Calculated properties

Compound	System	Functional	Result
beta-Ga$_2$O$_3$	nearest-neighbor Be$_{\mathrm{Ga}}$–Ca$_{\mathrm{Ga}}$ pair, charge -1, spin 1/2, on the Ga site with 4 O at a mean 1.84 Å and the Ga site with 6 O at a mean 2.00 Å, about C1 symmetry, nucleus: Ga with 6 O at 1.92 to 2.08 Å, 4.0 Å from the atom with the most spin	DFT-HSE06	nuclear quadrupole coupling constant (NQCC) of gallium-69 10.4 MHz; EFG asymmetry parameter η 0.17; ∫(ρ↑ − ρ↓) dV over the atom's Voronoi cell 0.000 electrons; atomic s spin population ρ$_s$ (PAW sphere) -0.001 electrons; d-orbital spin population in the atom's PAW sphere 0.001 electrons
α-GaN	nearest-neighbor Fe$_{\mathrm{Ga}}$–Sc$_{\mathrm{Ga}}$ pair, charge 0, spin 5/2, about C1 symmetry, nucleus: Ga with 4 N at 1.94 to 1.95 Å, 3.16 Å from the atom with the most spin, mean of 2 alike	PBEsol on HSE06 geometries	nuclear quadrupole coupling constant (NQCC) of gallium-69 2.81 MHz; ∫(ρ↑ − ρ↓) dV over the atom's Voronoi cell 0.014 electrons